First-principles data

clean (10-10) surface of β-Si3N4, surface Si atom (bonded to 3 N, and to N of the adsorbate; 0.4 Å above the adsorbate-free surface's top heavy atom; Si-N 1.67 to 1.77 Å, Si-adsorbate N 1.81 Å) beside reacted Hf(NMe2)4 (split into C6H17HfN3 (on N and Si), H (on N) and C2H6N (on Si)), adsorbate coverage of 0.76 per nm² by HSE06 ΔSCF on r²SCAN+rVV10 geometries (remark: its lab check passed, but had no case like this; other products may be lower) → binding energy Eb of the silicon 2p3/2 level with respect to the vacuum level of the surface without adsorbates (calibrated to one measured line) 108.52 eV, XPS chemical shift of Si 2p3/2 from the substrate component 1.08 eV
clean C54 TiSi2(001) surface, Si atom (bonded to H and 3 N) of intact adsorbed SiH(NMe2)3, adsorbate coverage of 0.64 per nm² by r²SCAN ΔSCF on r²SCAN+rVV10 geometries (remark: its lab check passed, but had no case like this; the thin slab distorts; the surface is metastable, as it has a lower form; the hole is probably overscreened in this small cell) → Si 2p3/2 core-level binding energy relative to EF (calibrated against one experimental peak) 102.03 eV, XPS chemical shift of Si 2p3/2 from the substrate component 3.06 eV, screening component of the substrate-referenced silicon 2p3/2 binding-energy shift 1.76 eV
clean W(110), Si atom (in SiH; bonded to H, and to 4 W of the surface) of the adsorbed product of the step SiH2* → SiH* + H* (earlier: SiH4 dissociates at its bond to H, then the fragment gives H to the face), adsorbate coverage of 0.88 per nm² by RPBE ΔSCF on r²SCAN+rVV10 geometries (remark: its lab check passed, but had no case like this; the product may have lower forms) → Si 2p3/2 core-level binding energy relative to EF (calibrated against one experimental peak) 98.72 eV
Ir(111) with one fcc-bound O atom per four top-layer Ir atoms (2×2 periodicity), Si atom (in C2H7NSi; bonded to H and N, and to O and Ir of the surface) of reacted SiH3(NMe2) (split into C2H7NSi (on Ir and O), H (on Ir) and OH (with O from the slab, with no bond to the surface)), adsorbate coverage of 0.98 per nm² by RPBE ΔSCF on r²SCAN+rVV10 geometries (remark: its lab check passed, but had no case like this; other products may be lower) → Si 2p3/2 core-level binding energy relative to EF (calibrated against one experimental peak) 100.29 eV
clean anatase-TiO2(101) slab, Si atom (bonded to 4 F, and to O of the surface) of intact adsorbed SiF4, adsorbate coverage of 0.86 per nm² by PBEsol ΔSCF on r²SCAN+rVV10 geometries (remark: its lab check passed, but had no case like this; at best metastable, as a reacted form is lower) → binding energy Eb of the silicon 2p3/2 level with respect to the vacuum level of the surface without adsorbates (calibrated to one measured line) 108.85 eV
dried amorphous SiO2 surface with strained, exposed Si and a free OH density of 1.4 nm⁻², surface Si atom (bonded to H and 3 O; 1.4 Å below the adsorbate-free surface's top heavy atom) beside reacted SiH3(NMe2) (split into C2H8NSi (on O) and H (on Si)), adsorbate coverage of 0.69 per nm² by r²SCAN ΔSCF on r²SCAN+rVV10 geometries (remark: its lab check passed, but had no case like this; one small patch, and a learned potential made the glass; the surface is metastable, as it has a lower form; other products may be lower) → binding energy Eb of the silicon 2p3/2 level with respect to the vacuum level of the surface without adsorbates (calibrated to one measured line) 108.43 eV, XPS chemical shift of Si 2p3/2 from the substrate component -0.38 eV, initial-state term of ΔEB(Si 2p3/2) relative to the substrate line -0.34 eV, screening component of the substrate-referenced silicon 2p3/2 binding-energy shift -0.04 eV
Si0.5Ge0.5(100) with OH and H coadsorbed at the Si and Ge sites, respectively, of every dimer, on alternate sides of the row, surface Si atom (bonded to O and Ge, and to F and Cl of the adsorbate; 0.5 Å above the adsorbate-free surface's top heavy atom) beside reacted ClF3 (split into Cl (on Si) and 3 × F (on Si)), adsorbate coverage of 0.82 per nm² by r²SCAN ΔSCF on r²SCAN+rVV10 geometries (remark: one random arrangement of the alloy; other products may be lower) → binding energy Eb of the silicon 2p3/2 level with respect to the vacuum level of the surface without adsorbates (calibrated to one measured line) 106.94 eV, XPS chemical shift of Si 2p3/2 from the substrate component 3.31 eV, initial-state term of ΔEB(Si 2p3/2) relative to the substrate line 1.82 eV, screening component of the substrate-referenced silicon 2p3/2 binding-energy shift 1.49 eV
H-terminated Si(100)-(2×1) (one H per dimer atom), surface Si atom (bonded to 3 Si, and to Mn of the adsorbate; 0.1 Å above the adsorbate-free surface's top heavy atom) beside the adsorbed product of the step Si-H* + MnCp2 → Si-Mn(C5H5)* + CpH, adsorbate coverage of 0.85 per nm² by PBEsol ΔSCF on r²SCAN+rVV10 geometries (remark: its lab check passed, but had no case like this; the product may have lower forms) → binding energy Eb of the silicon 2p3/2 level with respect to the vacuum level of the surface without adsorbates (calibrated to one measured line) 103.73 eV, XPS chemical shift of Si 2p3/2 from the substrate component -0.26 eV
pristine (0001) facet of hexagonal-phase La2O3, Si atom (in SiH3; bonded to 3 H, and to O of the surface) of reacted Si2H6 (split into SiH3 (on O) and SiH3 (on La)), adsorbate coverage of 0.83 per nm² by HSE06 ΔSCF on r²SCAN+rVV10 geometries (remark: its lab check passed, but had no case like this; other products may be lower; a little less sure, as it converged slowly) → binding energy Eb of the silicon 2p3/2 level with respect to the vacuum level of the surface without adsorbates (calibrated to one measured line) 105.91 eV
clean Ta(110), Si atom (in C6H18N3Si; bonded to 3 N, and to Ta of the surface) of reacted SiH(NMe2)3 (split into C6H18N3Si (on Ta) and H (on Ta)), adsorbate coverage of 0.81 per nm² by PBEsol ΔSCF on r²SCAN+rVV10 geometries (remark: its lab check passed, but had no case like this; other products may be lower) → Si 2p3/2 core-level binding energy relative to EF (calibrated against one experimental peak) 100.68 eV
bare 4H-SiC(11-20), surface Si atom (bonded to 3 C, and to O of the adsorbate; 0.1 Å below the adsorbate-free surface's top heavy atom; one of 3 alike) beside adsorbed atomic O, coverage 0.93 per nm² by HSE06 ΔSCF on r²SCAN+rVV10 geometries (remark: a bond of the surface opens) → binding energy Eb of the silicon 2p3/2 level with respect to the vacuum level of the surface without adsorbates (calibrated to one measured line) 106.11 eV, XPS chemical shift of Si 2p3/2 from the substrate component 0.55 eV
amorphous Al2O3 surface with OH at an areal density of 7.2 nm⁻², Si atom (in a molecule with no bond to the surface; bonded to 3 H and N) of intact adsorbed SiH3(NiPr2), adsorbate coverage of 0.90 per nm² by r²SCAN ΔSCF on r²SCAN+rVV10 geometries (remark: its lab check passed, but had no case like this; one small patch, and a learned potential made the glass; the surface is metastable, as it has a lower form) → binding energy Eb of the silicon 2p3/2 level with respect to the vacuum level of the surface without adsorbates (calibrated to one measured line) 106.16 eV
clean Cu(100), Si atom (bonded to 4 H, and to 2 Cu of the surface) of intact adsorbed SiH4, adsorbate coverage of 0.99 per nm² by r²SCAN ΔSCF on r²SCAN+rVV10 geometries (remark: its lab check passed, but had no case like this; at best metastable, as a reacted form is lower) → Si 2p3/2 core-level binding energy relative to EF (calibrated against one experimental peak) 100.11 eV